compound & case & functional & remark & ¹⁷O quadrupolar coupling constant C_Q [MHz] & EFG asymmetry parameter η \\
\hline
amorphous InGaZnO4 (cooled at 270 K/ps) & O atom (bonded to 1 In, 1 Ga and 2 Zn; to 1 In, 1 Ga and 1 Zn without the defect; 3.40 Å from the defect) at interstitial H (charge +1; as a hydroxyl; nearest metals In at 2.7 Å, Zn at 2.8 Å, In at 2.8 Å, In at 3.1 Å and In at 3.1 Å) & r2SCAN & such values missed their lab check; a learned potential made the glass; includes a lasting rearrangement of the glass & 3.37 & 0.28 \\